First-principles data

compound & system & theory & remark & result \\
\hline
am-InGaZnO4 & O atom (neighbours Zn at 1.89 Å (which has 4 O), Ga at 1.89 Å (5 O), In at 2.20 Å (6 O), In at 2.49 Å (5 O); 3.98 Å from the defect) at an O vacancy holding one H (charge +1; as H on metal; the missing O was bonded to 3 In and 1 Zn; nearest metals Zn at 2.1 Å, In at 2.1 Å, In at 2.6 Å, In at 2.8 Å and Ga at 3.0 Å) & r2SCAN & such values missed their lab check; a learned potential made the glass; the structure isn't a minimum in HSE06 & electric quadrupole coupling constant C_Q of the O-17 nucleus -2.90 MHz; quadrupolar asymmetry parameter ηQ 0.68 \\
In-Ga-Zn oxide (amorphous, 4:2:3 metal atomic ratio) & O atom (bonded to 3 In and 1 Ga; 2.73 Å from the defect) at an O vacancy (charge +2; the missing O was bonded to 2 In and 2 Zn; nearest metals In at 2.2 Å, Zn at 2.3 Å, Zn at 2.4 Å, In at 2.5 Å and In at 3.4 Å) & LAK on r2SCAN geometries & such values missed their lab check; a learned potential made the glass & electric quadrupole coupling constant C_Q of the O-17 nucleus -3.03 MHz \\
In-Ga-Zn oxide (amorphous, 5:1:3 metal atomic ratio) & O atom (bonded to 2 In and 1 Ga at 1.88 to 2.21 Å), pristine, quenched model 2 & HSE06 on r2SCAN geometries & such values missed their lab check; a learned potential made the glass & electric quadrupole coupling constant C_Q of the O-17 nucleus 4.41 MHz \\